Calculated properties

Task: estimate the r2SCAN on HSE06 geometries result for Ti replacing Hf adjacent to an O monovacancy (TiHf–VO) in monoclinic HfO2 (charge 0, spin 1, on the O site with 3 Hf at a mean 2.08 Å, about C1 symmetry, nucleus: O with 4 Hf at 2.12 to 2.32 Å, 4.33 Å from the atom with the most spin) (remark: in a test radical the isotropic part was over 25% off the all-electron value).
Answer: ¹⁷O isotropic hyperfine coupling constant -6.63 MHz and oxygen-17 anisotropic hyperfine constant b, defined by A∥ = a + 2b -1.96 MHz